GGA-PBEsol predicts that GeHfSiO6 in P2 has an electron band mass of 0.67 mₑ.

r²SCAN gives Sr2PbAl3Ge3H3 in R3 an electron band mass of 0.27 mₑ.

PBE+rVV10L gives ScGa2AlO6 in R3 an electron band mass of 0.35 mₑ.

r²SCAN gives an atomically thin sheet of BiSbSeTe2 in R3m (2-layer stack) an electron band mass of 0.10 mₑ.

r²SCAN predicts that SnSi3O8 in C2 has an electron band mass of 0.72 mₑ.

GLLB-SC predicts that an atomically thin sheet of BN in P-6m2 (3-layer stack) has an electron band mass of 0.54 mₑ.

GGA-PBEsol predicts that an atomically thin sheet of MoSeTe has an electron band mass of 0.59 mₑ.

DFT-LDA predicts that a sheet of Sb4Se3Te3 in P2/m (1 layer) has an electron band mass of 0.11 mₑ.

GGA-PBEsol predicts that CaMgTe4 in P21/c (remark: doubtful) has an electron band mass of 0.86 mₑ.

GGA-PBEsol gives AlGa3PAs2Sb in Cm an electron band mass of 0.08 mₑ.

PBE+D3 predicts that In2Ga3AlAsP5 in P1 has an electron band mass of 0.09 mₑ.

GGA-PBEsol predicts that In3Ga2P4As in Imm2 has an electron band mass of 0.05 mₑ.

GGA-PBE predicts that an atomically thin sheet of In3GaSe4 has an electron band mass of 0.17 mₑ.

vdW-DF gives As2Se3 in P21/c an electron band mass of 0.51 mₑ. Experiment gives As2Se3 (phase not stated) an electron mass of 0.36 m_e.

r²SCAN+D3(BJ) gives SnGeS2Se2 in Pm an electron band mass of 0.46 mₑ.

GGA-PBE predicts that a sheet of SnGeSeTe in Pm (1 layer) (remark: doubtful) has an electron band mass of 1.40 mₑ.

GLLB-SC gives an atomically thin sheet of WMoS2Se2 in Cm (1 layer thick) an electron band mass of 0.49 mₑ.

GGA-PBEsol predicts that spinel CdIn2O4 in Fd-3m has an electron band mass of 0.14 mₑ.

GGA-PBEsol gives Ag2Nb2N3F3 in C2 an electron band mass of 1.69 mₑ.

GGA-PBE gives LiFeF4 in Cmmm (remark: not the ground state; doubtful) an electron band mass of 5.71 mₑ.

r²SCAN predicts that ZrGeSi4O12 in C222 has an electron band mass of 0.60 mₑ.

GGA-PBE predicts that YTaO4 in P21/c has an electron band mass of 0.65 mₑ.

LDA+SOC predicts that Na6B2Se5S in P1 has an electron band mass of 1.27 mₑ.

GGA-PBEsol gives rock-salt CsF in Fm-3m an electron band mass of 0.40 mₑ.